[r2SCAN] reduced-density amorphous InGaZnO4 (ρ = 5.53 g cm⁻³), O atom (bonded to 1 In, 2 Ga and 1 Zn; 2.62 Å from the defect) at interstitial H (charge -1; as H on metal; nearest metals Zn at 1.8 Å, In at 1.9 Å, Ga at 2.6 Å, Zn at 2.7 Å and Ga at 3.4 Å) (remark: such values missed their lab check; a learned potential made the glass; usually not the lowest form at this charge; the sign means little, as η is near 1): quadrupole coupling C_Q of ¹⁷O = -2.72 MHz, field-gradient asymmetry η = 0.98